Simulation summary

With optB88-vdW, we obtain for Ga2NAs in R3m (remark: doubtful) an electronic density of states near the Fermi level (within about 0.4 eV) of 0.119 states/eV per atom. With HSE06 hybrid DFT, we obtain for the point defect Cu_Ge in D019 GeMn3 (1 in 6) an electronic density of states near the Fermi level (within about 0.4 eV) of 0.433 states/eV per atom, a spin polarization near the Fermi level of -47.19 %, a net spin magnetisation per cell of 76.51 μ_B and a maximum site-projected spin moment of 4.340 μ_B. With r2SCAN meta-GGA, we obtain for Ta substituting for Al (site 5 of 5) in TiAl3 in I4/mmm (4.17% Ta) an electronic density of states near the Fermi level (within about 0.4 eV) of 0.389 states/eV per atom. With MS2, we obtain for MgAu6Ag in P-6m2 an electronic density of states near the Fermi level (within about 0.4 eV) of 0.306 states/eV per atom. With r2SCAN+rVV10, we obtain for the point defect Cd_In (site 1 of 3) in In3Sr5 in Fmmm, #69 (1 in 12) an electronic density of states near the Fermi level (within about 0.4 eV) of 1.001 states/eV per atom. With DFT-LDA, we obtain for Cl8K2O2OsRu in P-1, #2 an electronic density of states near the Fermi level (within about 0.4 eV) of 0.639 states/eV per atom, a spin polarization near the Fermi level of -11.63 % and a maximum site-projected spin moment of 0.652 μ_B. With r2SCAN+D3(BJ)-ATM, we obtain for a neutral Cd vacancy (site 2 of 2) in CdBiSb in P1 (36-atom cell) an electronic density of states near the Fermi level (within about 0.4 eV) of 0.362 states/eV per atom. Calculations on the point defect Zr_i^{×} in Al2RhZr in P4/mmm, #123 (32-atom cell) with DFT (PBEsol) yield an electronic density of states near the Fermi level (within about 0.4 eV) of 0.519 states/eV per atom. With r2SCAN meta-GGA, we obtain for a neutral Ga-on-Al antisite in Sc2Ru4GaAl in P4/mmm (32-atom cell) an electronic density of states near the Fermi level (within about 0.4 eV) of 0.961 states/eV per atom. With DFT-LDA, we obtain for the point defect V_La^{×} (next to 1 Ga, 3 La and 2 Si) in Ga2La8Si in P-1, #2 (33-atom cell) an electronic density of states near the Fermi level (within about 0.4 eV) of 1.074 states/eV per atom. With r2SCAN meta-GGA, we obtain for a neutral Ir interstitial in CaTi2Ir2 in I4/mmm (25-atom cell) an electronic density of states near the Fermi level (within about 0.4 eV) of 0.593 states/eV per atom. Calculations on Co4NbSi4TaTi2 in Pmm2, #25 with r2SCAN meta-GGA yield an electronic density of states near the Fermi level (within about 0.4 eV) of 0.795 states/eV per atom. With HISS, we obtain for the point defect Zr_Hf in BCo6Hf2 in P4/mmm, #123 (1 in 8) (remark: doubtful: it relaxed to a cell whose proportions differ from the given one's by over 8%) an electronic density of states near the Fermi level (within about 0.4 eV) of 0.262 states/eV per atom, a spin polarization near the Fermi level of 22.30 %, a net spin magnetisation per cell of 34.24 μ_B and a maximum site-projected spin moment of 1.901 μ_B. Calculations on the point defect Bi_Ca^{×} in Bi6CaSr in P4/mmm, #123 (32-atom cell) with r2SCAN meta-GGA (remark: doubtful) yield an electronic density of states near the Fermi level (within about 0.4 eV) of 0.565 states/eV per atom. Calculations on Mo2Se3Te in Pm, #6 with rVV10 yield an electronic density of states near the Fermi level (within about 0.4 eV) of 0.340 states/eV per atom. Calculations on the point defect Au_Cu^{×} (next to 12 Cu) in AuCu7 in Fm-3m, #225 (32-atom cell) with DFT (PBEsol) (remark: doubtful) yield an electronic density of states near the Fermi level (within about 0.4 eV) of 0.310 states/eV per atom. With r2SCAN meta-GGA, we obtain for Ba substituting for Cs in Cs2VCl4Br2 in I4/mmm (1 in 8) (remark: doubtful) an electronic density of states near the Fermi level (within about 0.4 eV) of 0.250 states/eV per atom. With r2SCAN+SOC, we obtain for the point defect Na_Si in Hf2Si in I4/mcm, #140 (1 in 8) an electronic density of states near the Fermi level (within about 0.4 eV) of 0.495 states/eV per atom. Calculations on B2Mn2Y in I4/mmm, #139 with HSE06 hybrid DFT yield an electronic density of states near the Fermi level (within about 0.4 eV) of 0.319 states/eV per atom, a spin polarization near the Fermi level of -6.92 % and a maximum site-projected spin moment of 2.884 μ_B. With r2SCAN+rVV10, we obtain for Ti3GaCN in P-3m1 an electronic density of states near the Fermi level (within about 0.4 eV) of 0.391 states/eV per atom. With HSE12s, we obtain for cubic perovskite BaNbO3 in Pm-3m, #221 an electronic density of states near the Fermi level (within about 0.4 eV) of 0.218 states/eV per atom. With DFT-LDA, we obtain for the point defect Sb_Ir in Ir2RhTe6 in C2/m, #12 (1 in 12) an electronic density of states near the Fermi level (within about 0.4 eV) of 0.357 states/eV per atom. With rev-vdW-DF2, we obtain for Re substituting for Ta in alpha-Ta2C in P-3m1 (1 in 18) an electronic density of states near the Fermi level (within about 0.4 eV) of 0.313 states/eV per atom. With HSE06 hybrid DFT, we obtain for the point defect Cd_Al (12-fold site) in Al6Co5 in C2/m, #12 (1 in 18) an electronic density of states near the Fermi level (within about 0.4 eV) of 0.261 states/eV per atom. With DFT (PBEsol), we obtain for the point defect Sn_Al (site 2 of 2) in Al3Fe4V in P4/mmm, #123 (1 in 12) an electronic density of states near the Fermi level (within about 0.4 eV) of 0.793 states/eV per atom and a maximum site-projected spin moment of 0.704 μ_B. Calculations on the point defect V_Au^{×} in Au2NiZn in P4/mmm, #123 (32-atom cell) with r2SCAN meta-GGA yield an electronic density of states near the Fermi level (within about 0.4 eV) of 0.470 states/eV per atom. With r2SCAN meta-GGA, we obtain for the point defect Cu_Fe (site 2 of 3) in CoFe3 in C2/m, #12 (1 in 24) an electronic density of states near the Fermi level (within about 0.4 eV) of 0.467 states/eV per atom, a spin polarization near the Fermi level of -43.33 %, a net spin magnetisation per cell of 75.61 μ_B and a maximum site-projected spin moment of 2.874 μ_B. With HSE06 hybrid DFT, we obtain for the point defect La_Rh^{×} in FLaPRh in P4/nmm, #129 (32-atom cell) an electronic density of states near the Fermi level (within about 0.4 eV) of 0.306 states/eV per atom. Calculations on the point defect V_O^{×} in Ag3O in P-31m, #162 (24-atom cell) with r2SCAN+D4 yield an electronic density of states near the Fermi level (within about 0.4 eV) of 0.132 states/eV per atom. Calculations on the point defect V_Zn^{×} in Mg3SnZn2 in P4/mmm, #123 (54-atom cell) with HSE06 hybrid DFT (remark: doubtful) yield an electronic density of states near the Fermi level (within about 0.4 eV) of 0.284 states/eV per atom. With r2SCAN+SOC, we obtain for the point defect Cd_Ga in Au2GaSrZn in I-4m2, #119 (1 in 5) an electronic density of states near the Fermi level (within about 0.4 eV) of 0.424 states/eV per atom. Calculations on the point defect Sc_Mg^{×} in MgN4Nb2Sc in P2/m, #10 (32-atom cell) with r2SCAN+SOC yield an electronic density of states near the Fermi level (within about 0.4 eV) of 0.307 states/eV per atom.